SiO2 on 4H-SiC(1-100), added C atom (bonded to 3 C at 1.48 to 1.56 Å; 1.0 Å into the 4H-SiC from the interface) at interstitial C (charge -1; spin moment 1 μB; 0.9 Å into the 4H-SiC from the interface) in a stack by PBEsol ΔSCF on HSE06 geometries (remark: atoms' shifts narrowly missed their lab check; one small model of the interface; includes a wider rearrangement of the stack; atoms move off their sites; includes a move of the unpaired electrons, which photoemission may not show) => core-hole screening component of the carbon 1s XPS shift from the mean peak position inside the 4H-SiC without the defect -0.57 eV